First-principles data

At the r²SCAN level, the (210) Ta$_{3}$Ge surface (I$\bar{4}$) shows a surface energy of 2.47 J/m2.

At the r²SCAN level, FeMn$_{2}$H$_{5}$ (P4/nmm) shows a net moment of 0.00 μB/atom.

According to r2SCAN+rVV10, InO(NO3) (I-4) has a volume of 12.8 Å³/atom.

According to r²SCAN, the (001) AuY$_{10}$P$_{5}$S$_{4}$ surface (P4/mmm) has a surface energy of 0.75 J/m2.